Simulation summary

Sr3Li2Zn2As4 (space group P-3m1); PET-MAD-S 1.6 (machine-learned potential); K_0: 48 GPa
Cr2TaNbC4 (space group Cmmm); PET-OMat-S (machine-learned potential); configurational energy (P2/m ordering taken as zero): 35.29 meV per atom
TaPd9Ga2 (space group P4/mmm); HSEsol; calculated band gap: 0.00 eV
VPd (space group #123), on the lattice of VAu; DFT (r2SCAN); ⟨d_NN⟩: 2.778 Å; average of the 12 shortest interatomic distances from the Pd site: 2.824 Å
TiSHCl (space group #160); mBJ; photon energy at which the absorption coefficient reaches 10 μm⁻¹: 1.906 eV; R(589 nm): 29.03 %; refractive index at 589 nm: 3.126; imaginary refractive index (589 nm): 0.771; refractive index at 193 nm: 1.609; imaginary refractive index (193 nm): 1.602
Pt3PdCo4 (space group #99); PET-OMat-S (machine-learned potential); minimum optical phonon frequency ω_min at the Γ point (imaginary modes negative): 55.14 cm⁻¹
scheelite-type rubidium perrhenate, +1% biaxial strain in the (100) plane; DFT (PBEsol); elastic strain energy: 0.321 meV per atom; ⟨σ_∥⟩ (tension positive): 0.272 GPa
Sr2PbB3P3O15 (space group #5), +1% uniaxial strain along [100]; DFT (r2SCAN); volume: 11.8 A^3/atom
SnSi5Ge6 (space group #21); PET-OMat-S (machine-learned potential); formation energy per atom: 0.05 eV/atom
manganese hexafluorotitanate (space group #2); DFT (PBEsol) (remark: doubtful); volume: 14.5 A^3/atom
YUO4 (space group #123), +1.6% biaxial strain in the (001) plane; DFT (r2SCAN); volume: 12.9 A^3/atom
MgGa2SiAs4 (space group Aem2); DFT (PBEsol); formation energy per atom: -0.26 eV/atom
C12H30I4N2 (space group #12), at 6 GPa; WC (remark: doubtful); hole effective mass m_h* harmonically averaged over directions: 2.112 m0
HfZrGe2O8 (space group #8); DFT (r2SCAN); average of the 6 shortest interatomic distances from the Ge site: 2.022 Å
Y5O7 (space group #12); WC; average DOS within approximately ±0.4 eV of the Fermi level: 0.126 states/eV per atom
W3Pb (space group #223); DFT (r2SCAN); unit-cell parameter a: 5.176 Å; density: 18.18 g/cm3; ⟨d_NN⟩: 2.664 Å; shortest bond length from Pb to its first coordination sphere: 2.893 Å; largest Pb–ligand distance in the first coordination shell: 2.893 Å